| Compound | System | Functional | Remark | Result |
|---|---|---|---|---|
| α-cristobalite SiO2(101) with 4.9 single silanols per nm² | C atom (in a molecule with no bond to the surface; bonded to 3 H and C; one of 2 alike) of intact adsorbed acetone, coverage 0.61 per nm² | r²SCAN+rVV10 | - | min. C-H bond distance 1.09 Å; longest C–H bond 1.10 Å; interatomic distance between bonded C atoms 1.49 Å; z − z(top heavy atom of the adsorbate-free surface) 1.7 Å |
| Mo(110) surface with a 1/2 ML (2×1) oxygen overlayer in threefold sites | C atom (bonded to 3 H and O) of intact adsorbed SiMe3(OMe), adsorbed at an areal density of 0.89/nm² | r²SCAN+rVV10 | at best metastable, as a reacted form is lower | min. C-H bond distance 1.09 Å; longest C–H bond 1.10 Å; bond distance R(C–O) 1.44 Å; z − z(top heavy atom of the adsorbate-free surface) 1.7 Å |
| clean (0001) surface of ruthenium | C atom (in C6H7; bonded to 3 H and C) of reacted Pt(MeCp)Me3 (split into C2H6Pt (on Ru), C6H7 (on Ru) and CH3 (on Ru)), adsorbed at an areal density of 0.99/nm² | r²SCAN+rVV10 | other products may be lower | min. C-H bond distance 1.09 Å; longest C–H bond 1.10 Å; interatomic distance between bonded C atoms 1.50 Å; z − z(top heavy atom of the adsorbate-free surface) 2.9 Å |